Formula, Method, Remark, Result
cubic NbRuSb(100)/hexagonal GdInO3(10-10) stack, r2SCAN+rVV10, -, work of separation 2.07 J/m²; shortest distance across 1.85 Å; interface dipole 0.71 eV
α-Co2Si(001)/orthorhombic Cu3Sn(100) stack, r2SCAN+rVV10, -, work of separation 2.98 J/m²; shortest distance across 2.38 Å; contact potential 0.01 eV
Ir(001) bonded to anti-anatase-structured Mo2N(001), r2SCAN+rVV10, -, spacing 1.95 Å
face-centered cubic Pt(100)/loellingite FeAs2(101) stack, r2SCAN+rVV10, this method failed a lab check: work of separation, work of separation 3.37 J/m²